First-principles data

| formula | symmetry | method | remark | formation energy from the elements [eV atom⁻¹] | measured |
|---|---|---|---|---|---|
| monoclinic LaInSe$_{2}$ | P2$_{1}$ | PET-MAD-S 1.6 (machine-learned potential) | - | -1.54 | - |
| W5Ag | Cmmm | GGA-PBEsol | - | 0.45 | - |
| cubic Ni$_{4}$In$_{5}$Sn$_{3}$ | P$\bar{4}$3m | r²SCAN | - | -0.19 | - |
| LaIr5Al2 | I4/mmm | SG4 | - | -0.49 | - |
| triclinic Sr$_{2}$Ga$_{2}$Si$_{2}$PN$_{5}$ | P1 | r²SCAN | - | -0.94 | - |
| rhombohedral PdPtBr$_{6}$ | R$\bar{3}$ | GGA-PBEsol | doubtful: a missing or small moment may come from starting with too little spin, or none | -0.38 | - |
| orthorhombic TiPdSi$_{2}$ | Pmn2$_{1}$ | HSE | doubtful: it includes the strain energy of another functional's geometry | -0.58 | - |
| A15 Nb$_{3}$Rh | - | HSE | doubtful: it includes the strain energy of another functional's geometry | -0.41 | - |
| rhombohedral BaCaF$_{2}$ | R$\bar{3}$m | HSE | doubtful: it includes the strain energy of another functional's geometry | -3.01 | - |
| YNi2Al3 | P6/mmm | MACE-MPA-0 (machine-learned potential) | - | -0.65 | - |
| orthorhombic LiIO$_{3}$ (lithium iodate) | Pmn2$_{1}$ | LDA | doubtful: it includes the strain energy of another functional's geometry | -1.07 | LiIO3 (P63): formation enthalpy = -120.31 kcal/mol, or -1.0434 eV/atom (298 K) |
| monoclinic Ca$_{3}$Zn$_{2}$P$_{4}$ | C2/m | PBEsol+D3(BJ) | doubtful: it includes the strain energy of another functional's geometry | -0.91 | - |
| orthorhombic TiTe$_{2}$ (titanium(IV) telluride) | Pbcn | GGA-PBEsol | - | -0.63 | TiTe2 (P-3m1): formation enthalpy = -50.9 kcal/mol, or -0.736 eV/atom |
| monoclinic Ca$_{4}$Sn$_{2}$SeS$_{7}$ | Pm | HSE | - | -1.49 | - |
| orthorhombic RuIr$_{3}$ | Pmmm | vdW-DF3-opt2 | - | -0.02 | - |
| Mg2RhAu4 | I4/mmm | GGA-PBEsol | - | -0.38 | - |
| tetragonal WCu$_{2}$In | P4/mmm | LDA | - | 0.28 | - |
| cubic VMnGa$_{2}$ | F$\bar{4}$3m | GGA-PBEsol | - | -0.03 | - |
| orthorhombic NaLaSrSSe2 | Cmcm | SOGGA | doubtful: it includes the strain energy of another functional's geometry | -1.65 | - |
| rhombohedral Na$_{2}$LiAu$_{3}$C$_{6}$ | R32 | vdW-DF2 | - | -0.11 | - |
| AuSbF6 | R-3 | SevenNet-l3i5 (machine-learned potential) | - | -1.86 | - |
| rhombohedral LuZnPO | R$\bar{3}$m | GGA-PBEsol | - | -1.86 | - |
| monoclinic W$_{2}$Se$_{2}$STe | Cm | rVV10 | - | -0.42 | - |
| Mg2GeSiP4 | I-4 | GGA-PBEsol | - | -0.36 | - |
| tetragonal LiZn$_{2}$GaMg | I$\bar{4}$m2 | r²SCAN | - | -0.01 | - |
| hexagonal FrScTe$_{2}$ | P6$_{3}$/mmc | GGA-PBEsol | - | -1.20 | - |
| orthorhombic TaWCN | Pmn2$_{1}$ | mBEEF | doubtful: it includes the strain energy of another functional's geometry | -0.34 | - |
| Ti2Co3Al | Cmmm | GGA-PBEsol | - | -0.51 | - |
| orthorhombic In$_{2}$GaAsBi$_{2}$ | Imm2 | PET-MAD-S 1.6 (machine-learned potential) | - | -0.13 | - |
| Zr2MnZn3 | R-3m | WC | doubtful: it includes the strain energy of another functional's geometry | -0.29 | - |
| monoclinic BaSrTiSe$_{4}$ | P2$_{1}$/m | AM05 | doubtful: it includes the strain energy of another functional's geometry | -1.63 | - |
| tetragonal MgAg$_{2}$GeSe$_{4}$ | I$\bar{4}$ | LDA | - | -0.39 | - |